Simulation summary

Within r²SCAN+rVV10, Fe(110) on top of BeS(110) (remark: this method failed a lab check: work of separation) is found to have a work of separation of 1.63 J/m². Ir(111) on top of VH2(110), coincidence cell 3 was studied in r²SCAN+rVV10, where its work of separation equals 4.00 J/m², its shortest distance across equals 1.95 Å and its contact potential equals 1.64 eV. Within r²SCAN+rVV10, Ru(10-11) on top of InOF(101) (remark: this method failed a lab check: work of separation) is found to have a work of separation of 1.67 J/m². Within r²SCAN+rVV10, ZnO(10-10) on top of SiC(111)B [F-43m] is found to have a work of separation of 3.58 J/m², a shortest distance across of 1.66 Å and an interface dipole of -0.921 eV. Within HSE06+SOC, the InAlAs (In content 75%)–In0.5625Al0.4375As0.6875Sb0.3125 heterointerface, strained to In0.875Al0.125As (001) is found to have an electron barrier from the first layer into the second of 0.368 eV, a hole barrier from the first layer into the second of -0.192 eV, a calculated first layer's gap of 0.766 eV and a calculated second layer's gap of 0.943 eV. Within HSE, cubic MgVO2 (space group Fd-3m, no. 227) is found to have a calculated least direct gap of 3.12 eV. Hf5Ti4 (space group P63/mcm) was studied in r²SCAN, where its volume equals 20 Å³ per atom. Within HSE06+SOC, the InGaN (In content 31.25%)–AlGaN (Al content 87.5%) heterointerface, strained to In0.0625Ga0.9375N (0001) (remark: this method failed a lab check: barrier for holes) is found to have a hole barrier from the first layer into the second of 0.773 eV. Within r²SCAN+rVV10 with HSE06 band edges, Au(111) on an InSe(0001) [P-6m2] substrate, coincidence cell 2 (remark: this method failed a lab check: a barrier's change between two metals on one substrate) is found to have an electron barrier of -0.0264 eV and a hole barrier of 1.13 eV. Within HSE06+SOC, the AlAsSb (Sb content 50%)–AlAsSb (Sb content 43.75%) heterointerface, strained to AlAs0.572Sb0.428 (001) is found to have an electron barrier from the first layer into the second of -0.0702 eV, a hole barrier from the first layer into the second of 0.0577 eV, a calculated first layer's gap of 1.57 eV and a calculated second layer's gap of 1.55 eV. Within r²SCAN+rVV10, tetragonal YSi2(103) on top of KSmS2(10-14) (remark: this method failed a lab check: work of separation) is found to have a work of separation of 0.546 J/m². Within r²SCAN+rVV10, Pm-3m PdCu3(110) on F-43m CuI(110) (remark: this method failed a lab check: work of separation) is found to have a work of separation of 1.42 J/m².